Crystal, Space group, Case, Theory, n-type DOS effective mass md* at the HSE06 level [m_0]
γ-Si3N4, #227, -, "HSE06 with spin-orbit coupling where it matters, at 300 K", 0.69
Ca2BiO2(AsO4), #36, -, "HSE06 with spin-orbit coupling where it matters, at 300 K", 1.61
ordered Ba0.2Sr0.8O, #12, -, "HSE06 with spin-orbit coupling where it matters, at 300 K", 0.74
Ti2SnO6, #162, -, "HSE06 with spin-orbit coupling where it matters, at 300 K", 1.30
InOF, #70, -, "HSE06 with spin-orbit coupling where it matters, at 300 K", 0.28
HfW2O8, #15, -, "HSE06 with spin-orbit coupling where it matters, at 300 K", 1.58
ordered Mg0.5Zn0.5O, #156, -, "HSE06 with spin-orbit coupling where it matters, at 300 K", 0.31
Cu2MgSnTe4, I-42m, carriers: electrons, "HSE06 with spin-orbit coupling where it matters, at 300 K", 0.19
Sr3(BO3)2, R-3c, -, "HSE06 with spin-orbit coupling where it matters, at 300 K", 0.48
MgCd2ZnTe4, I-4, carriers: electrons, "HSE06 with spin-orbit coupling where it matters, at 300 K", 0.13
In2O3, #62, -, "HSE06 with spin-orbit coupling where it matters, at 300 K", 0.17
ordered Cd0.5Zn0.5S, #115, carriers: electrons, "HSE06 with spin-orbit coupling where it matters, at 300 K", 0.19